PBEsol gives neutral Si_i in ordered Si0.5Sn0.5 (P1, #1) (Si-rich case, periodic cell with 24 atoms) an E_f of 2.10 eV.
PET-OMat-S (machine-learned potential) gives neutral V_C in Ti2HfCN2 (P-3m1, #164) (24-atom supercell, elemental reference states) an E_f of 1.40 eV.